Relaxed structures from a DFT study of the gas-phase protolysis BCl2NH2 + NH3 → BCl(NH2)2 + HCl

They can include metastable forms and fragments. Learned potentials proposed many of the starting structures.

The reactants' complex (1 B, 2 Cl, 5 H and 2 N atoms, singlet), relaxed in ωB97X-D3(BJ):
10
pbc="F F F"
N 0.197 -0.388 1.361
H 0.625 0.221 2.042
H 0.317 -1.35 1.639
B 0.523 -0.092 -0.042
Cl 1.627 1.381 -0.278
Cl 1.048 -1.569 -1.036
N -0.865 0.377 -0.809
H -1.546 -0.376 -0.747
H -1.237 1.201 -0.342
H -0.689 0.594 -1.788
